First-principles data

Au<sub>11</sub>CuCa (#12); DFT (r2SCAN); occupation n_3d per Cu atom 9.8; centre of gravity of the occupied Cu 3d states with respect to the Fermi energy -2.47 eV; occupation n_5d per Au atom 9.8; centre of gravity of the occupied Au 5d states with respect to the Fermi energy -4.32 eV
CrInO<sub>4</sub>Cl (#12); DFT (r2SCAN); occupation n_5s per In atom 0.6; centre of gravity of the occupied In 5s states with respect to the top of the valence band -5.27 eV; occupation n_5p per In atom 0.7; centre of gravity of the occupied In 5p states with respect to the top of the valence band -3.33 eV; occupation n_3d per Cr atom 3.9; centre of gravity of the occupied Cr 3d states with respect to the top of the valence band -3.69 eV
Sn<sub>4</sub>Ir<sub>6</sub>La (#187); DFT (r2SCAN); occupation n_5s per Sn atom 1.3; centre of gravity of the occupied Sn 5s states with respect to the Fermi energy -8.49 eV; occupation n_5p per Sn atom 2.6; centre of gravity of the occupied Sn 5p states with respect to the Fermi energy -4.16 eV
ErPdAl (P-62m); DFT (r2SCAN); occupation n_5d per Er atom 2.1; centre of gravity of the occupied Er 5d states with respect to the Fermi energy -2.47 eV; occupation n_4d per Pd atom 9.3; centre of gravity of the occupied Pd 4d states with respect to the Fermi energy -3.81 eV; occupation n_3p per Al atom 2.3; centre of gravity of the occupied Al 3p states with respect to the Fermi energy -2.68 eV